Simulation summary

LDA gives AgNCO (space group Cmcm, #63) (biaxially strained by +1.6% in the (010) plane, cell otherwise fixed) (remark: doubtful: it relaxed to a cell whose proportions differ from the given one's by over 8%) a theoretical lowest direct bandgap of 2.247 eV.

GGA-PBEsol gives RuRh4Al5 (space group P4/mmm, #123) (lattice parameters set to RuCo4Al5 values) a theoretical band-gap energy of 0.00 eV.